{"formula": "Sr11EuBi12Cu12S36", "sg": "Pm", "xc": "r2SCAN", "enthalpy of formation [eV per atom]": -1.05}
{"formula": "Be₃Se₂S(310) surface", "sg": "Cmc2₁", "xc": "r2SCAN+rVV10", "surface energy σ [J m-2]": 0.69}
{"formula": "Hg₄Cd₃₀Te", "sg": "C2/m", "xc": "r2SCAN+rVV10", "calculated Eg [eV]": 0.00}
{"formula": "W₄Ge", "sg": "P4/nmm", "xc": "r2SCAN", "volume per atom [Å^3/atom]": 15.6}
{"formula": "ZnGa₁₉Nb₄PO₄₀", "sg": "P1", "xc": "r2SCAN", "magnetization M [μ_B/atom]": 0.00}
{"formula": "Ba₃NTe", "sg": "Cmcm", "xc": "PBEsol", "volume per atom [Å^3/atom]": 34.0}
{"formula": "Ca₈Ni₃Au₅", "sg": "Cmm2", "xc": "r2SCAN", "enthalpy of formation [eV per atom]": -0.54}
{"formula": "LuCuMg₃S₅", "sg": "Cmcm", "xc": "r2SCAN", "density ρ [g/cm³]": 4.35, "E_compound − E_competing phases [meV per atom]": 64, "cohesion energy [eV per atom]": 4.38}
{"formula": "Sc₂TaS₆(131̄) surface", "sg": "C2/m", "xc": "r2SCAN+D4", "remark": "perhaps lowered by a distortion", "surface energy σ [J m-2]": 0.26}
{"formula": "FeTi₂N₃", "sg": "P2₁/m", "xc": "r2SCAN", "calculated Eg [eV]": 0.00}
{"formula": "Sc₆Zr₂WC₈", "sg": "C2/m", "case": "Heᵢ", "xc": "r2SCAN", "change in total cell magnetisation on addition of one helium atom [μ_B]": 0.00}
{"formula": "SiC", "sg": "Pnnm", "experiment": "SiC (6H, P63mc): hole mass = 1 m_e (p-type, Hall measurements)", "xc": "r2SCAN", "interband spacing to the next-higher band at the electron band edge [eV]": 0.83, "smallest separation ΔE_min to the next band for near-edge hole states [eV]": 0.00, "mh* along the lightest direction [mₑ]": 0.79, "highest hole effective mass in any crystal direction [mₑ]": 1.87, "magnitude of the exchange splitting of the valence band edge [eV]": 0.00, "splitting between the top two valence bands at the VBM [eV]": 0.00}
{"formula": "AcO", "sg": "R3m", "xc": "r2SCAN+rVV10", "magnetization M [μ_B/atom]": 0.01}
{"formula": "ilmenite-type MgTiO₃", "case": "V_O×", "xc": "r2SCAN with the RPA's correction", "O vacancy formation energy with RPA correction [eV]": 6.37}
{"formula": "GeSb4Se7", "sg": "P-3m1", "xc": "HSE06", "calculated Eg [eV]": 0.26}
{"formula": "CuGe₁₂Si₁₆P₃", "sg": "P1", "xc": "r2SCAN", "density ρ [g/cm³]": 3.71, "E_compound − E_competing phases [meV per atom]": 70, "cohesion energy [eV per atom]": 4.21}
{"formula": "Hg₃InAs₃Se₉", "sg": "I222", "xc": "r2SCAN+rVV10", "enthalpy of formation [eV per atom]": -0.23}
{"formula": "NiPt3Si4", "sg": "Pm", "case": "(011) surface, no spin", "xc": "r2SCAN", "surface energy σ [J m-2]": 1.34}
{"formula": "PbIn₂O₄", "sg": "Fd3̄m", "xc": "r2SCAN", "bulk modulus K [GPa]": 132}
{"formula": "TiV₂C₂", "sg": "P3̄m1", "xc": "r2SCAN", "volume per atom [Å^3/atom]": 10.7}
{"formula": "Cs₂Ba₃Mo₃Re₂O₂₀", "sg": "Cc", "xc": "HSE06", "calculated Eg [eV]": 4.74}
{"formula": "PdTiTa₂(PO₄)₆", "sg": "R3", "xc": "r2SCANh", "calculated Eg [eV]": 3.19}
{"formula": "K8FeW3O16", "sg": "P2/m", "xc": "r2SCAN+U", "bulk modulus K [GPa]": 32}
{"formula": "SrLaAgTe3", "sg": "Pnma", "xc": "r2SCAN", "volume per atom [Å^3/atom]": 33.5}